Simulation summary

We ran PET-OMat-S+D3(BJ) (machine-learned potential) on CdAgSbS₄ [No. 82] and found that its atomic volume is 25 Å³/atom.
When Al₅Ni₄Cu [No. 156] (at 2 GPa) is calculated with HSE, the atomic volume is 13 Å³/atom.
When Ga₂Sr₆O [No. 225] is calculated with TM, the atomic volume is 32 Å³/atom.
When In₂YKCl₆ [No. 146] (R3 ordering, 60% unlike pairs) is calculated with PET-MAD-S 1.6 (machine-learned potential), the atomic volume is 33 Å³/atom.